First-principles data

r2SCAN meta-GGA gives gallium oxide (Ga₂O₃) [#194] a vibrational Helmholtz energy A_vib at 50 K of 70 meV atom⁻¹, a vibrational Helmholtz energy A_vib at 100 K of 69 meV atom⁻¹, a vibrational Helmholtz energy A_vib at 200 K of 61 meV atom⁻¹, a vibrational Helmholtz energy A_vib at 298 K of 46 meV atom⁻¹, a vibrational Helmholtz energy A_vib at 600 K of -35 meV atom⁻¹ and a vibrational Helmholtz energy A_vib at 1000 K of -197 meV atom⁻¹. r2SCAN+rVV10 gives SrCaMgSbP [#36] a vibrational Helmholtz energy A_vib at 50 K of 31 meV atom⁻¹, a vibrational Helmholtz energy A_vib at 100 K of 27 meV atom⁻¹, a vibrational Helmholtz energy A_vib at 200 K of 7 meV atom⁻¹, a vibrational Helmholtz energy A_vib at 298 K of -23 meV atom⁻¹, a vibrational Helmholtz energy A_vib at 600 K of -158 meV atom⁻¹ and a vibrational Helmholtz energy A_vib at 1000 K of -397 meV atom⁻¹. r2SCAN meta-GGA predicts that magnesium zinc oxide (MgZn₂O₃) [#44] has a vibrational Helmholtz energy A_vib at 50 K of 65 meV atom⁻¹, a vibrational Helmholtz energy A_vib at 100 K of 63 meV atom⁻¹, a vibrational Helmholtz energy A_vib at 200 K of 54 meV atom⁻¹, a vibrational Helmholtz energy A_vib at 298 K of 38 meV atom⁻¹, a vibrational Helmholtz energy A_vib at 600 K of -49 meV atom⁻¹ and a vibrational Helmholtz energy A_vib at 1000 K of -220 meV atom⁻¹. r2SCAN meta-GGA gives barium copper oxide (Ba₃Cu₂O₅) [#71] a vibrational Helmholtz energy A_vib at 50 K of 43 meV atom⁻¹, a vibrational Helmholtz energy A_vib at 100 K of 40 meV atom⁻¹, a vibrational Helmholtz energy A_vib at 200 K of 25 meV atom⁻¹, a vibrational Helmholtz energy A_vib at 298 K of 1 meV atom⁻¹, a vibrational Helmholtz energy A_vib at 600 K of -114 meV atom⁻¹ and a vibrational Helmholtz energy A_vib at 1000 K of -325 meV atom⁻¹. r2SCAN meta-GGA predicts that strontium nickel germanide (SrNiGe₂) [#63] has a vibrational Helmholtz energy A_vib at 50 K of 27 meV atom⁻¹, a vibrational Helmholtz energy A_vib at 100 K of 23 meV atom⁻¹, a vibrational Helmholtz energy A_vib at 200 K of 2 meV atom⁻¹, a vibrational Helmholtz energy A_vib at 298 K of -30 meV atom⁻¹, a vibrational Helmholtz energy A_vib at 600 K of -172 meV atom⁻¹ and a vibrational Helmholtz energy A_vib at 1000 K of -420 meV atom⁻¹. r2SCAN meta-GGA gives potassium barium copper sulfide (K₃BaCu₇S₆) [#12] a vibrational Helmholtz energy A_vib at 50 K of 29 meV atom⁻¹, a vibrational Helmholtz energy A_vib at 100 K of 24 meV atom⁻¹, a vibrational Helmholtz energy A_vib at 200 K of 3 meV atom⁻¹, a vibrational Helmholtz energy A_vib at 298 K of -29 meV atom⁻¹, a vibrational Helmholtz energy A_vib at 600 K of -171 meV atom⁻¹ and a vibrational Helmholtz energy A_vib at 1000 K of -419 meV atom⁻¹. r2SCAN meta-GGA gives HfCuSiAs [#129] a vibrational Helmholtz energy A_vib at 50 K of 35 meV atom⁻¹, a vibrational Helmholtz energy A_vib at 100 K of 31 meV atom⁻¹, a vibrational Helmholtz energy A_vib at 200 K of 15 meV atom⁻¹, a vibrational Helmholtz energy A_vib at 298 K of -12 meV atom⁻¹, a vibrational Helmholtz energy A_vib at 600 K of -138 meV atom⁻¹ and a vibrational Helmholtz energy A_vib at 1000 K of -364 meV atom⁻¹. r2SCAN meta-GGA gives magnesium palladium platinum oxide (MgPd₂PtO₆) [#65] a vibrational Helmholtz energy A_vib at 50 K of 73 meV atom⁻¹, a vibrational Helmholtz energy A_vib at 100 K of 72 meV atom⁻¹, a vibrational Helmholtz energy A_vib at 200 K of 65 meV atom⁻¹, a vibrational Helmholtz energy A_vib at 298 K of 51 meV atom⁻¹, a vibrational Helmholtz energy A_vib at 600 K of -27 meV atom⁻¹ and a vibrational Helmholtz energy A_vib at 1000 K of -185 meV atom⁻¹. r2SCAN meta-GGA predicts that calcium silver selenide (CaAg₂Se₂) [#164] has a vibrational Helmholtz energy A_vib at 50 K of 19 meV atom⁻¹, a vibrational Helmholtz energy A_vib at 100 K of 12 meV atom⁻¹, a vibrational Helmholtz energy A_vib at 200 K of -17 meV atom⁻¹, a vibrational Helmholtz energy A_vib at 298 K of -57 meV atom⁻¹, a vibrational Helmholtz energy A_vib at 600 K of -225 meV atom⁻¹ and a vibrational Helmholtz energy A_vib at 1000 K of -507 meV atom⁻¹. r2SCAN meta-GGA predicts that CoZr2S4 [Cm] has a vibrational Helmholtz energy A_vib at 50 K of 42 meV atom⁻¹, a vibrational Helmholtz energy A_vib at 100 K of 39 meV atom⁻¹, a vibrational Helmholtz energy A_vib at 200 K of 26 meV atom⁻¹, a vibrational Helmholtz energy A_vib at 298 K of 2 meV atom⁻¹, a vibrational Helmholtz energy A_vib at 600 K of -111 meV atom⁻¹ and a vibrational Helmholtz energy A_vib at 1000 K of -319 meV atom⁻¹. r2SCAN meta-GGA gives zinc tantalum oxide (Zn₄Ta₂O₉) [#165] a vibrational Helmholtz energy A_vib at 50 K of 62 meV atom⁻¹, a vibrational Helmholtz energy A_vib at 100 K of 60 meV atom⁻¹, a vibrational Helmholtz energy A_vib at 200 K of 49 meV atom⁻¹, a vibrational Helmholtz energy A_vib at 298 K of 31 meV atom⁻¹, a vibrational Helmholtz energy A_vib at 600 K of -63 meV atom⁻¹ and a vibrational Helmholtz energy A_vib at 1000 K of -242 meV atom⁻¹. r2SCAN+rVV10 gives PrTeCl [#129] a vibrational Helmholtz energy A_vib at 50 K of 24 meV atom⁻¹, a vibrational Helmholtz energy A_vib at 100 K of 19 meV atom⁻¹, a vibrational Helmholtz energy A_vib at 200 K of -5 meV atom⁻¹, a vibrational Helmholtz energy A_vib at 298 K of -40 meV atom⁻¹, a vibrational Helmholtz energy A_vib at 600 K of -192 meV atom⁻¹ and a vibrational Helmholtz energy A_vib at 1000 K of -453 meV atom⁻¹. r2SCAN meta-GGA predicts that Zr(PO₄)F [#15] has a vibrational Helmholtz energy A_vib at 50 K of 85 meV atom⁻¹, a vibrational Helmholtz energy A_vib at 100 K of 83 meV atom⁻¹, a vibrational Helmholtz energy A_vib at 200 K of 74 meV atom⁻¹, a vibrational Helmholtz energy A_vib at 298 K of 59 meV atom⁻¹, a vibrational Helmholtz energy A_vib at 600 K of -21 meV atom⁻¹ and a vibrational Helmholtz energy A_vib at 1000 K of -178 meV atom⁻¹. r2SCAN+U gives iron titanium oxide (Fe₂TiO₄) [#15] a vibrational Helmholtz energy A_vib at 50 K of 63 meV atom⁻¹, a vibrational Helmholtz energy A_vib at 100 K of 61 meV atom⁻¹, a vibrational Helmholtz energy A_vib at 200 K of 52 meV atom⁻¹, a vibrational Helmholtz energy A_vib at 298 K of 36 meV atom⁻¹, a vibrational Helmholtz energy A_vib at 600 K of -52 meV atom⁻¹ and a vibrational Helmholtz energy A_vib at 1000 K of -224 meV atom⁻¹. r2SCAN meta-GGA predicts that CaSiTeO6 [P312] has a vibrational Helmholtz energy A_vib at 50 K of 83 meV atom⁻¹, a vibrational Helmholtz energy A_vib at 100 K of 83 meV atom⁻¹, a vibrational Helmholtz energy A_vib at 200 K of 77 meV atom⁻¹, a vibrational Helmholtz energy A_vib at 298 K of 65 meV atom⁻¹, a vibrational Helmholtz energy A_vib at 600 K of -4 meV atom⁻¹ and a vibrational Helmholtz energy A_vib at 1000 K of -149 meV atom⁻¹. r2SCAN+rVV10 gives CsRbSnTeS₂ [#12] a vibrational Helmholtz energy A_vib at 50 K of 21 meV atom⁻¹, a vibrational Helmholtz energy A_vib at 100 K of 12 meV atom⁻¹, a vibrational Helmholtz energy A_vib at 200 K of -19 meV atom⁻¹, a vibrational Helmholtz energy A_vib at 298 K of -62 meV atom⁻¹, a vibrational Helmholtz energy A_vib at 600 K of -236 meV atom⁻¹ and a vibrational Helmholtz energy A_vib at 1000 K of -527 meV atom⁻¹. r2SCAN+U predicts that hausmannite (Mn₃O₄) has a vibrational Helmholtz energy A_vib at 50 K of 66 meV atom⁻¹, a vibrational Helmholtz energy A_vib at 100 K of 65 meV atom⁻¹, a vibrational Helmholtz energy A_vib at 200 K of 57 meV atom⁻¹, a vibrational Helmholtz energy A_vib at 298 K of 42 meV atom⁻¹, a vibrational Helmholtz energy A_vib at 600 K of -41 meV atom⁻¹ and a vibrational Helmholtz energy A_vib at 1000 K of -207 meV atom⁻¹. r2SCAN+rVV10 gives C₈H₁₀K₂N₂Zn [#15] a vibrational Helmholtz energy A_vib at 50 K of 176 meV atom⁻¹, a vibrational Helmholtz energy A_vib at 100 K of 174 meV atom⁻¹, a vibrational Helmholtz energy A_vib at 200 K of 163 meV atom⁻¹, a vibrational Helmholtz energy A_vib at 298 K of 146 meV atom⁻¹, a vibrational Helmholtz energy A_vib at 600 K of 67 meV atom⁻¹ and a vibrational Helmholtz energy A_vib at 1000 K of -81 meV atom⁻¹. r2SCAN+rVV10 predicts that silver copper indium telluride (AgCuIn₂Te₄) [#121] has a vibrational Helmholtz energy A_vib at 50 K of 19 meV atom⁻¹, a vibrational Helmholtz energy A_vib at 100 K of 11 meV atom⁻¹, a vibrational Helmholtz energy A_vib at 200 K of -19 meV atom⁻¹, a vibrational Helmholtz energy A_vib at 298 K of -60 meV atom⁻¹, a vibrational Helmholtz energy A_vib at 600 K of -232 meV atom⁻¹ and a vibrational Helmholtz energy A_vib at 1000 K of -519 meV atom⁻¹. r2SCAN meta-GGA predicts that Sr2YAlS5 [Cmc21] has a vibrational Helmholtz energy A_vib at 50 K of 37 meV atom⁻¹, a vibrational Helmholtz energy A_vib at 100 K of 34 meV atom⁻¹, a vibrational Helmholtz energy A_vib at 200 K of 18 meV atom⁻¹, a vibrational Helmholtz energy A_vib at 298 K of -9 meV atom⁻¹, a vibrational Helmholtz energy A_vib at 600 K of -133 meV atom⁻¹ and a vibrational Helmholtz energy A_vib at 1000 K of -355 meV atom⁻¹. r2SCAN meta-GGA gives TlAs₂O₆ [#162] a vibrational Helmholtz energy A_vib at 50 K of 76 meV atom⁻¹, a vibrational Helmholtz energy A_vib at 100 K of 74 meV atom⁻¹, a vibrational Helmholtz energy A_vib at 200 K of 65 meV atom⁻¹, a vibrational Helmholtz energy A_vib at 298 K of 49 meV atom⁻¹, a vibrational Helmholtz energy A_vib at 600 K of -33 meV atom⁻¹ and a vibrational Helmholtz energy A_vib at 1000 K of -195 meV atom⁻¹. r2SCAN meta-GGA predicts that h-YInO₃ has a vibrational Helmholtz energy A_vib at 50 K of 60 meV atom⁻¹, a vibrational Helmholtz energy A_vib at 100 K of 58 meV atom⁻¹, a vibrational Helmholtz energy A_vib at 200 K of 49 meV atom⁻¹, a vibrational Helmholtz energy A_vib at 298 K of 31 meV atom⁻¹, a vibrational Helmholtz energy A_vib at 600 K of -60 meV atom⁻¹ and a vibrational Helmholtz energy A_vib at 1000 K of -237 meV atom⁻¹. r2SCAN meta-GGA gives Ca2CrN3 [P-1] a vibrational Helmholtz energy A_vib at 50 K of 70 meV atom⁻¹, a vibrational Helmholtz energy A_vib at 100 K of 68 meV atom⁻¹, a vibrational Helmholtz energy A_vib at 200 K of 60 meV atom⁻¹, a vibrational Helmholtz energy A_vib at 298 K of 44 meV atom⁻¹, a vibrational Helmholtz energy A_vib at 600 K of -39 meV atom⁻¹ and a vibrational Helmholtz energy A_vib at 1000 K of -205 meV atom⁻¹. r2SCAN meta-GGA predicts that KClF₆ [#148] has a vibrational Helmholtz energy A_vib at 50 K of 45 meV atom⁻¹, a vibrational Helmholtz energy A_vib at 100 K of 42 meV atom⁻¹, a vibrational Helmholtz energy A_vib at 200 K of 25 meV atom⁻¹, a vibrational Helmholtz energy A_vib at 298 K of -2 meV atom⁻¹, a vibrational Helmholtz energy A_vib at 600 K of -122 meV atom⁻¹ and a vibrational Helmholtz energy A_vib at 1000 K of -340 meV atom⁻¹. r2SCAN+U gives titanium vanadium oxide (TiV₃O₉) [#9] a vibrational Helmholtz energy A_vib at 50 K of 72 meV atom⁻¹, a vibrational Helmholtz energy A_vib at 100 K of 70 meV atom⁻¹, a vibrational Helmholtz energy A_vib at 200 K of 60 meV atom⁻¹, a vibrational Helmholtz energy A_vib at 298 K of 43 meV atom⁻¹, a vibrational Helmholtz energy A_vib at 600 K of -44 meV atom⁻¹ and a vibrational Helmholtz energy A_vib at 1000 K of -215 meV atom⁻¹. r2SCAN meta-GGA predicts that NH4CsF2 [Pnma] has a vibrational Helmholtz energy A_vib at 50 K of 183 meV atom⁻¹, a vibrational Helmholtz energy A_vib at 100 K of 180 meV atom⁻¹, a vibrational Helmholtz energy A_vib at 200 K of 167 meV atom⁻¹, a vibrational Helmholtz energy A_vib at 298 K of 149 meV atom⁻¹, a vibrational Helmholtz energy A_vib at 600 K of 68 meV atom⁻¹ and a vibrational Helmholtz energy A_vib at 1000 K of -81 meV atom⁻¹. r2SCAN meta-GGA predicts that yttrium germanide (YGe₃) [#63] has a vibrational Helmholtz energy A_vib at 50 K of 26 meV atom⁻¹, a vibrational Helmholtz energy A_vib at 100 K of 22 meV atom⁻¹, a vibrational Helmholtz energy A_vib at 200 K of 0.0 meV atom⁻¹, a vibrational Helmholtz energy A_vib at 298 K of -32 meV atom⁻¹, a vibrational Helmholtz energy A_vib at 600 K of -176 meV atom⁻¹ and a vibrational Helmholtz energy A_vib at 1000 K of -427 meV atom⁻¹. r2SCAN meta-GGA predicts that triclinic CuWO₄ has a vibrational Helmholtz energy A_vib at 50 K of 71 meV atom⁻¹, a vibrational Helmholtz energy A_vib at 100 K of 70 meV atom⁻¹, a vibrational Helmholtz energy A_vib at 200 K of 60 meV atom⁻¹, a vibrational Helmholtz energy A_vib at 298 K of 44 meV atom⁻¹, a vibrational Helmholtz energy A_vib at 600 K of -41 meV atom⁻¹ and a vibrational Helmholtz energy A_vib at 1000 K of -207 meV atom⁻¹. r2SCAN+U predicts that Ni₂SiO₄ spinel has a vibrational Helmholtz energy A_vib at 50 K of 82 meV atom⁻¹, a vibrational Helmholtz energy A_vib at 100 K of 81 meV atom⁻¹, a vibrational Helmholtz energy A_vib at 200 K of 76 meV atom⁻¹, a vibrational Helmholtz energy A_vib at 298 K of 64 meV atom⁻¹, a vibrational Helmholtz energy A_vib at 600 K of -5 meV atom⁻¹ and a vibrational Helmholtz energy A_vib at 1000 K of -149 meV atom⁻¹. r2SCAN+U predicts that columbite CoNb₂O₆ has a vibrational Helmholtz energy A_vib at 50 K of 69 meV atom⁻¹, a vibrational Helmholtz energy A_vib at 100 K of 68 meV atom⁻¹, a vibrational Helmholtz energy A_vib at 200 K of 60 meV atom⁻¹, a vibrational Helmholtz energy A_vib at 298 K of 45 meV atom⁻¹, a vibrational Helmholtz energy A_vib at 600 K of -37 meV atom⁻¹ and a vibrational Helmholtz energy A_vib at 1000 K of -200 meV atom⁻¹. r2SCAN+rVV10 predicts that indium telluride (In₄Te₃) [#58] has a vibrational Helmholtz energy A_vib at 50 K of 15 meV atom⁻¹, a vibrational Helmholtz energy A_vib at 100 K of 5 meV atom⁻¹, a vibrational Helmholtz energy A_vib at 200 K of -28 meV atom⁻¹, a vibrational Helmholtz energy A_vib at 298 K of -74 meV atom⁻¹, a vibrational Helmholtz energy A_vib at 600 K of -259 meV atom⁻¹ and a vibrational Helmholtz energy A_vib at 1000 K of -564 meV atom⁻¹. r2SCAN meta-GGA predicts that SrGeF6 [R-3] has a vibrational Helmholtz energy A_vib at 50 K of 53 meV atom⁻¹, a vibrational Helmholtz energy A_vib at 100 K of 50 meV atom⁻¹, a vibrational Helmholtz energy A_vib at 200 K of 34 meV atom⁻¹, a vibrational Helmholtz energy A_vib at 298 K of 10 meV atom⁻¹, a vibrational Helmholtz energy A_vib at 600 K of -101 meV atom⁻¹ and a vibrational Helmholtz energy A_vib at 1000 K of -305 meV atom⁻¹.